compound  space group  system  experiment  theory  result
Rb3Ag2Cl7 (rubidium silver chloride)  I4/mmm, tetragonal  -  -  r2SCAN+rVV10  mass per unit volume 3.61 g/cm³; decomposition energy (negative if stable) 1 meV per atom; cohesive energy per atom 3.02 eV/atom; electronic DOS g(EF) 0.18 per eV per atom
KAg3S2  P-3m1  -  -  r2SCAN+rVV10  mass per unit volume 4.61 g/cm³; decomposition energy (negative if stable) 59 meV per atom; cohesive energy per atom 3.20 eV/atom
GdSI  P21/c  -  -  r2SCAN+D3  calculated energy gap 2.33 eV
KTl3Br4 (potassium thallium bromide)  Pm-3m, cubic  -  -  an optimally tuned hybrid (PBE-based, with a spin-orbit correction)  calculated band gap indirectness (E_dir − Eg) from the optimally tuned hybrid 0.00 eV
CoO(OH)·H2O  P1  no spin  Co(OH)3 (phase not stated): formation enthalpy -174.6 kcal/mol (298 K)  r2SCAN+rVV10  E_f -1.15 eV/atom
Ca2YH7  P-3m1  -  -  r2SCANh  calculated energy gap 0.00 eV
AlLi4SbO6  C2, monoclinic  -  -  r2SCAN+U  mean atomic volume 8.9 Å³/atom
Lu-Zr-Fe compound LuZrFe4  F-43m, cubic  -  -  r2SCAN  E_f -0.16 eV/atom
Cu2CoO4 (copper cobalt oxide)  P-1, triclinic  element: Li  -  r2SCAN  calculated bandgap of the Li-filled structure 0.55 eV
SrIn2S4 (strontium indium sulfide)  Cmcm, orthorhombic  gap: HSE06, wavelength: 589, thickness: 500  -  an independent-particle absorption spectrum (r2SCAN+rVV10, shifted to HSE06's gap)  calculated absorption onset relative to the band gap 0.24 eV; variation of the optical absorption onset with polarisation 0.29 eV; absorption coefficient at 589 nm 1.82 per μm; photovoltaic efficiency limit for an absorber thickness of 500 nm 20.0 %; refractive index at 589 nm 2.95; birefringence at 589 nm 0.178
Ta8NiSe (tantalum nickel selenide)  P4/nmm, tetragonal  -  -  r2SCAN+rVV10  mass per unit volume 15.08 g/cm³; decomposition energy (negative if stable) 51 meV per atom; cohesive energy per atom 7.63 eV/atom; electronic DOS g(EF) 0.87 per eV per atom
CrUO6  C2/c  -  -  r2SCAN+U  mean atomic volume 17.6 Å³/atom